DFT results

According to MACE-MPA-0 (machine-learned potential), V3TeSe5 [Cm, no. 8] (remark: doubtful: it includes the strain energy of another functional's geometry) has an energy of mixing from VTe2 and VSe2 in the C2/m structure of -14.23 meV/atom.